Computed values

Compound	Space group	System	Theory	Remark	Result
β-Si3N4	-	interstitial H atom adjacent to an O-for-N substitution, 3-coordinate N site, mean N–Si bond length 1.74 Å, spin-only moments 1 μB (charge -1) and 0 μB (charge -2), charge -1 in a higher-lying local minimum	r²SCAN	one charge is never the lowest (negative U); it has rearranged away from the named sites; the pair isn't bound at some charges; one vibration describes it poorly; such values missed their lab check	Huang-Rhys parameter for charge state -1, from the relaxed geometry of charge state -2 33; effective phonon energy at charge -1, -1/-2 configuration coordinate 50 meV; Huang-Rhys parameter for charge state -2, from the relaxed geometry of charge state -1 44; effective phonon energy at charge -2, -1/-2 configuration coordinate 41 meV; FWHM at 0 K of the luminescence from hole capture by a centre of charge -2 0.50 eV
α-quartz SiO2	P3221	C on O's site next to P on Si's site, net spin 0 μB at charge +3 and 1 μB at charge +2	HISS	one charge is never the lowest (negative U); the pair isn't bound at some charges; an unsure charge correction; one vibration describes it poorly; such values missed their lab check	Huang-Rhys parameter for charge state +3, from the relaxed geometry of charge state +2 99; effective phonon energy at charge +3, +3/+2 configuration coordinate 17 meV; Huang-Rhys parameter for charge state +2, from the relaxed geometry of charge state +3 56; effective phonon energy at charge +2, +3/+2 configuration coordinate 49 meV; emission FWHM at 0 K for electron capture in charge state +3 0.53 eV
monoclinic indium gallium zinc oxide (InGaZnO4)	No. 10	Li-for-Zn substitution adjacent to a Li-for-Zn substitution, cation-ordered structure, total magnetic moment 0 μB for q = 0 and 1 μB for q = -1, metastable configuration at q = -1	HISS	one vibration describes it poorly; from an extrapolated curve; such values missed their lab check	Huang-Rhys parameter for charge state 0, from the relaxed geometry of charge state -1 40; Huang-Rhys parameter for charge state -1, from the relaxed geometry of charge state 0 110
monoclinic HfO2	P21/c	interstitial Ni, net spin 1 μB at charge -1 and 0 μB at charge -2	DD-r²SCAN	one charge is never the lowest (negative U); a lower electronic state was found; one vibration describes it poorly; such values missed their lab check	Huang-Rhys parameter for charge state -1, from the relaxed geometry of charge state -2 58; effective phonon energy at charge -1, -1/-2 configuration coordinate 29 meV; Huang-Rhys parameter for charge state -2, from the relaxed geometry of charge state -1 54; effective phonon energy at charge -2, -1/-2 configuration coordinate 23 meV
zincite (ZnO)	-	C-for-O substitution, net spin moment: 0 μB for charge +6, 1 μB for charge +5, metastable defect configuration for charge +6	HSE06	one charge is never the lowest (negative U); an unsure charge correction; one vibration describes it poorly; from an extrapolated curve; such values missed their lab check	Huang-Rhys parameter for charge state +5, from the relaxed geometry of charge state +6 65
4H-SiC	P63mc	C on Si's site next to F on C's site, on the hexagonal site of Si and the quasi-cubic site of C, net spin 1 μB at charge +2 and 0 μB at charge +1	r²SCAN	may be a broken-symmetry spin state; one vibration describes it poorly; such values missed their lab check	Huang-Rhys parameter for charge state +2, from the relaxed geometry of charge state +1 13; effective phonon energy at charge +2, +2/+1 configuration coordinate 29 meV; Huang-Rhys parameter for charge state +1, from the relaxed geometry of charge state +2 8.1; effective phonon energy at charge +1, +2/+1 configuration coordinate 38 meV; FWHM at 0 K of the luminescence from hole capture by a centre of charge +1 0.28 eV
wurtzite GaN	P63mc	F on N's site next to interstitial H, net spin 0 μB at charge +3 and 1 μB at charge +2	HSE06	one charge is never the lowest (negative U); the pair isn't bound at some charges; one vibration describes it poorly; from an extrapolated curve; such values missed their lab check	Huang-Rhys parameter for charge state +2, from the relaxed geometry of charge state +3 27
β-Ga2O3	-	S-for-O substitution, 3-coordinate O site, mean O–Ga bond length 1.91 Å, spin-only moments 0 μB (charge +4) and 1 μB (charge +3), charge +4 in a higher-lying local minimum	DD-r²SCAN	it has rearranged away from the named sites; the same atoms are lower as another defect; a lower electronic state was found; one charge is never the lowest (negative U); one vibration describes it poorly; such values missed their lab check	Huang-Rhys parameter for charge state +4, from the relaxed geometry of charge state +3 48; effective phonon energy at charge +4, +4/+3 configuration coordinate 70 meV; effective phonon energy at charge +3, +4/+3 configuration coordinate 31 meV